Simulation summary

Compound, Symmetry, Case, Functional, Remark, E_form [eV]
ScIr2In, P4/mmm, "neutral Ir vacancy, 32-atom cell, from the pure elements", MACE-MPA-0 (machine-learned potential), -, 1.1
Sc2AlSi2, Immm, "neutral V_Al defect, 40-atom supercell, referenced to the pure elements", GGA-PBEsol, -, 1.8
Ti2CrCo, P4/mmm, "neutral Ti-on-Co antisite, 32-atom cell, from the pure elements", BEEF-vdW, doubtful: it includes the strain energy of another functional's geometry, 1.5
Ga2Al4As3Sb3, P3m1, "neutral As vacancy (next to 4 Al), 48-atom cell, from the pure elements", MACE-MPA-0+D3(BJ) (machine-learned potential), -, 3.0
MgCd4Zn3S8, Pm, "neutral V_Cd defect (site 4 of 4), 32-atom supercell, referenced to the pure elements", GGA-PBEsol, doubtful, 4.0
HfZrS2Se2, P2/m, "neutral V_Hf defect (next to 2 S and 4 Se), 24-atom supercell, referenced to the pure elements", HSE06+D3(BJ), doubtful: it includes the strain energy of another functional's geometry, 8.0
RuCoNi2Al4, P4/mmm, "neutral Al-on-Co antisite, 32-atom cell, from the pure elements", r²SCAN, -, 1.8
La2AuGa7, P-4m2, "neutral Ga vacancy (site 1 of 5), 30-atom cell, from the pure elements", PET-OMat-S (machine-learned potential), -, 0.7
NbWIrO9, P3, "neutral H_i defect, 36-atom supercell, referenced to the pure elements", r²SCAN, -, -1.9
CaSc2Cu9, C2/m, "neutral Sc_Cu defect (site 3 of 3), 36-atom supercell, referenced to the pure elements", DFT-LDA, doubtful: it includes the strain energy of another functional's geometry, 0.0
Rb2CaThSe4, P2/m, "neutral V_Se defect (next to 1 Ca and 2 Th), 32-atom supercell, referenced to the pure elements", PET-OMat-S (machine-learned potential), -, 4.6
Au4AgCu2, Pbam, "neutral Cu_Au defect (11-fold site), 28-atom supercell, referenced to the pure elements", r2SCAN+SOC, doubtful: it includes the strain energy of another functional's geometry, 0.4
Ca2Y3S6, C2/m, "neutral Xe interstitial, 33-atom cell, from the pure elements", HSE, doubtful: it includes the strain energy of another functional's geometry, 3.8
HfZrVS6, R3, "neutral Vac_Hf defect, 36-atom supercell, referenced to the pure elements", SevenNet-l3i5 (machine-learned potential), doubtful: it includes the strain energy of another functional's geometry, 6.8
GaAlBP3, Cm, "neutral Li_i defect, 36-atom supercell, referenced to the pure elements", GGA-PBEsol, -, 0.7
Ta2W5MoN8, P1, "neutral V_N defect (site 3 of 8), 32-atom supercell, referenced to the pure elements", r2SCAN+SOC, doubtful: it includes the strain energy of another functional's geometry, 0.0
WAs2, C2/m, "neutral W_As defect (8-fold site), supercell of 36 atoms, under arsenic-rich conditions", GGA-PBEsol, -, 2.8
CdGa5Al5O16, Cm, "neutral V_O defect (site 8 of 12), 27-atom supercell, referenced to the pure elements", vdW-DF-cx, doubtful: it includes the strain energy of another functional's geometry, 5.2
Mg3Al13, Amm2, "neutral Al vacancy (site 7 of 7), 32-atom cell, Mg-rich", WC, doubtful: it includes the strain energy of another functional's geometry, 0.9
Nb2WTiC4, R3m, "neutral Ti_W defect, 32-atom supercell, referenced to the pure elements", HSE, doubtful: it includes the strain energy of another functional's geometry, -2.9
Co2Ge, P4/nmm, "neutral Ge-on-Co antisite (9-fold site), 24-atom cell, Co-rich", r²SCAN, doubtful: it includes the strain energy of another functional's geometry, 0.9
ordered Sn0.5Ge0.5Se, Cm, "neutral V_Se defect (site 3 of 8), 48-atom supercell, referenced to the pure elements", r²SCAN, "doubtful: the cells may differ in a second way, such as a distortion that only some of them made, so their differences needn't come from the stated change", 2.4
BaFeP, P4/nmm, "neutral V_Fe defect, 24-atom supercell, referenced to the pure elements", r²SCAN, -, 1.2
ordered Ga0.25Al0.75As, I-42m, "neutral Ga_Al defect (site 2 of 2), 32-atom supercell, referenced to the pure elements", AM05, doubtful: it includes the strain energy of another functional's geometry, 0.2
Sr2MgRh4Ge3, P-4m2, "neutral V_Ge defect (5-fold site), 30-atom supercell, referenced to the pure elements", r2SCAN+SOC, doubtful: it includes the strain energy of another functional's geometry, 3.3
ScNbGe, I4/mmm, "neutral Ge_Sc defect, 30-atom supercell, referenced to the pure elements", GGA-PBEsol, -, 2.5
SrAu3Ag2, P6/mmm, "neutral V_Sr defect, 36-atom supercell, referenced to the pure elements", HSE, doubtful: it includes the strain energy of another functional's geometry, 2.3
In6P2As3Sb, P-4m2, "neutral In_As defect (site 2 of 2), 24-atom supercell, referenced to the pure elements", GGA-PBEsol, -, 2.1
CrPd6Sn, P4/mmm, "neutral V_Pd defect (next to 8 Pd and 4 Sn), 32-atom supercell, referenced to the pure elements", GGA-PBEsol, -, 1.1
CdZn3S3Se, P3m1, "neutral V_S defect (next to 3 Cd and 1 Zn), 32-atom supercell, referenced to the pure elements", r²SCAN, -, 2.5
ScNi4Ga, F-43m, "neutral Ni vacancy, 24-atom cell, from the pure elements", PET-OMat-S (machine-learned potential), -, 1.4
MgCd2Hg2Te5, Cm, "neutral V_Hg defect (site 1 of 2), 30-atom supercell, referenced to the pure elements", HSE, doubtful: it includes the strain energy of another functional's geometry, 2.8